First-principles data

1. monoclinic ZrO2 [P21/c], Al on Zr's site next to N on O's site, charge -1, spin 1/2, on the O site with 3 Zr at a mean 2.09 Å, about C1 symmetry, nucleus: Zr with 6 O at 2.05 to 2.31 Å and 1 N at 2.22 Å, 2.22 Å from the atom with the most spin: DD-PBE0 on HSE06 geometries (remark: this charge is never the stable one; the isotropic part is numerically unsure by about 3 MHz; the isotropic part lacks core polarization) isotropic ⁹¹Zr HFCC 13.2 MHz